First-principles data

monoclinic HfO2, complex formed by Ba substituting for Hf and a F interstitial, charge 0, spin 1/2, about C1 symmetry, nucleus: Hf with 7 O at 2.05 to 2.26 Å, 2.23 Å from the atom with the most spin
functional: HSE06
remark: a lower, rearranged state exists; the isotropic part lacks core polarization
¹⁷⁷Hf HFC principal value Aii (lowest in magnitude): -12.0 MHz
intermediate-magnitude principal value of the ¹⁷⁷Hf hyperfine tensor: -12.7 MHz
hafnium-177 hyperfine interaction tensor eigenvalue farthest from zero: -13.7 MHz